Simulation summary

At the GGA-PBEsol level, Ni$_{2}$PtTi in Cmcm, No. 63 shows a lowest zone-center optical phonon frequency (negative if imaginary) of 100.7 1/cm. At the GGA-PBEsol level, RhNaCs$_{2}$Cl$_{6}$ in P-3m1, No. 164 shows a lowest zone-center optical phonon frequency (negative if imaginary) of 46.16 1/cm, an average electronic part of the relative permittivity of 3.004, a long-wavelength refractive index n$_{∞}$ averaged over polarisation directions of 1.733 and a signed birefringence (n$_{ε}$ − n$_{ω}$) of -0.069. At the r²SCAN level, Al$_{3}$InP$_{3}$As in Pm, No. 6 (cell parameters taken from GaAl$_{3}$P$_{3}$As) shows a lowest zone-center optical phonon frequency (negative if imaginary) of 57.88 1/cm. According to HSE, W$_{3}$Hf$_{2}$Ta in P4/mmm, No. 123 has a lowest zone-center optical phonon frequency (negative if imaginary) of 52.00 1/cm. According to GGA-PBEsol, Mn$_{3}$HgS$_{2}$Te$_{2}$ in R3m, No. 160 (cell parameters taken from HgZn$_{3}$S$_{2}$Te$_{2}$) has a lowest zone-center optical phonon frequency (negative if imaginary) of 18.70 1/cm. At the HSE level, TiNi2 in Fd-3m (+1.6% uniaxial strain along [001], other dimensions held) shows a lowest zone-center optical phonon frequency (negative if imaginary) of -77.03 1/cm. At the PET-MAD-S 1.6+D3(BJ) (machine-learned potential) level, Ca$_{4}$Cl$_{3}$FAt$_{4}$ in I-42m, No. 121 (remark: doubtful: it relaxed to a cell whose proportions differ from the given one's by over 8%) shows a lowest zone-center optical phonon frequency (negative if imaginary) of -32.47 1/cm. At the PET-OMat-S (machine-learned potential) level, ZnGePAs in R3m, No. 160 (pressure: 4 GPa) shows a lowest zone-center optical phonon frequency (negative if imaginary) of 59.40 1/cm.